First-principles data

According to DFT-r2SCAN, Al2Na2SiS6 (space group No. 9) has a volume of 23 Å3/atom.